Computed values

1. ordered Si0.5Ge0.5 (P-3m1): PBE unit-cell parameter a 3.951 Å, unit-cell edge length c 6.527 Å, volumetric mass density 3.791 g/cm³, average nearest-neighbor distance 2.422 Å, minimum pair distance r_min (H atoms omitted) 2.402 Å
2. tin molybdenum selenide (SnMoSe4) (P-6m2): rev-vdW-DF2 unit-cell parameter a 3.532 Å, unit-cell edge length c 12.72 Å
3. titanium silicide (TiSi2), slab cut parallel to the (001) plane, about 8 Å thick: PBEsol unit-cell parameter a 4.726 Å, lattice parameter b 4.726 Å, average nearest-neighbor distance 2.508 Å, height difference Δz between the highest and lowest atoms 6.407 Å
4. aluminum arsenide (Al6As) (R-3m): r2SCAN unit-cell parameter a 8.235 Å, unit-cell edge length c 17.78 Å
5. CaMg4Y intermetallic (F-43m), manganese-on-magnesium substitution, 1 in 16: PBEsol unit-cell parameter a 8.523 Å, mean dopant-site bond length (CN = 6) 2.933 Å, ΔV/V (per-atom volumes) -1.824 %
6. Ti3Sb (Pm-3n), P substituting for Sb, 25% P: PBE unit-cell parameter a 5.159 Å, mean dopant-site bond length (CN = 12) 2.723 Å, ΔV/V (per-atom volumes) -3.520 %
7. ordered In1.5Ga0.5O3 (R3), aluminum-on-gallium substitution, 1 in 4: PBE unit-cell parameter a 5.439 Å, unit-cell edge length c 14.40 Å, mean dopant-site bond length (CN = 6) 1.983 Å, ΔV/V (per-atom volumes) -0.872 %
8. TiPtS2Se2 (P-3m1), Fe substituting for Pt, 1 in 4: rev-vdW-DF2 unit-cell parameter a 3.523 Å, unit-cell edge length c 10.85 Å, mean dopant-site bond length (CN = 6) 2.292 Å, ΔV/V (per-atom volumes) -2.948 %
9. tungsten rhenium oxide (W2ReO9) (Cmmm): PBEsol unit-cell parameter a 7.404 Å, lattice parameter b 12.72 Å, unit-cell edge length c 3.789 Å
10. Cd6S3SeTe2 (P3m1): PBE unit-cell parameter a 4.387 Å, unit-cell edge length c 21.55 Å
11. HfSiO4 (F-43m): PBE unit-cell parameter a 8.245 Å, volumetric mass density 3.207 g/cm³, average nearest-neighbor distance 1.684 Å, average distance from Si to its 4 nearest neighbors 1.633 Å [expt.: HfSiO4 (hafnon, zircon type, I41/amd): density 7 g/cm³]
12. tantalum antimonide (Ta3Sb) (Pm-3n), germanium-on-antimony substitution, 1 in 8: PBE unit-cell parameter a 5.285 Å, mean dopant-site bond length (CN = 12) 2.911 Å, ΔV/V (per-atom volumes) -0.825 %
13. ordered Ta0.5Nb0.5C (P3m1), tin-on-tantalum substitution, 1 in 9: PBE unit-cell parameter a 3.070 Å, unit-cell edge length c 5.766 Å, mean dopant-site bond length (CN = 6) 2.457 Å, ΔV/V (per-atom volumes) 1.193 %
14. ilmenite NiTiO3, iron-on-nickel substitution, 12.5% Fe: r2SCAN (remark: not the ground state) unit-cell parameter a 5.034 Å, unit-cell edge length c 13.73 Å, mean dopant-site bond length (CN = 6) 2.082 Å, ΔV/V (per-atom volumes) 0.399 %
15. ordered Hf0.2Ti0.8Se2 (P-3m1): PBE+D3(BJ) unit-cell parameter a 3.534 Å, unit-cell edge length c 29.41 Å
16. SnGeSeTe (Pmn2_1), bismuth-on-tin substitution, under -3% of biaxial strain in the (010) plane (on the ordered crystal's own axes), 25% Bi: rev-vdW-DF2 unit-cell parameter a 4.076 Å, unit-cell edge length c 4.337 Å, mean dopant-site bond length (CN = 5) 2.985 Å, ΔV/V (per-atom volumes) -0.918 %
17. lead zirconium titanium oxide (Pb3ZrTi2O9) (Pmm2): PBE unit-cell parameter a 3.954 Å, lattice parameter b 11.77 Å, unit-cell edge length c 4.627 Å
18. WMoO4, sheet: PBEsol unit-cell parameter a 2.808 Å, lattice parameter b 4.863 Å, average nearest-neighbor distance 2.025 Å, height difference Δz between the highest and lowest atoms 2.451 Å, average distance from Mo to its 6 nearest neighbors 2.038 Å
19. Mg3Pb3S5Se (P3m1), indium-on-lead substitution (site 3 of 3), 1 in 12: PBEsol unit-cell parameter a 3.916 Å, unit-cell edge length c 19.70 Å, mean dopant-site bond length (CN = 6) 2.884 Å, ΔV/V (per-atom volumes) -0.602 %
20. TiSi2O6 (C2/c): PBE unit-cell parameter a 9.749 Å, lattice parameter b 8.827 Å, unit-cell edge length c 5.370 Å, volumetric mass density 3.059 g/cm³, average nearest-neighbor distance 1.659 Å, lattice parameter β (conventional cell) 110.0 degrees
21. NbSiC2 (P3m1), indium-on-niobium substitution, 1 in 9: PBEsol unit-cell parameter a 3.196 Å, unit-cell edge length c 5.535 Å, mean dopant-site bond length (CN = 4) 2.192 Å, ΔV/V (per-atom volumes) 0.718 %
22. cobalt silicide (CoSi2) (I4/mmm), aluminum-on-silicon substitution, under -0.8% of biaxial strain in the (001) plane, 1 in 16: PBEsol unit-cell parameter a 3.727 Å, unit-cell edge length c 5.409 Å, mean dopant-site bond length (CN = 4) 2.353 Å, ΔV/V (per-atom volumes) 0.784 %
23. MgZnSSe (Pmm2): PBE unit-cell parameter a 4.021 Å, lattice parameter b 4.057 Å, unit-cell edge length c 5.730 Å
24. cesium copper hafnium nitride (CsCuHfN2) (P-4m2): PBE unit-cell parameter a 3.802 Å, unit-cell edge length c 6.910 Å, volumetric mass density 6.697 g/cm³, average nearest-neighbor distance 2.334 Å, average distance from Cs to its 6 nearest neighbors 3.236 Å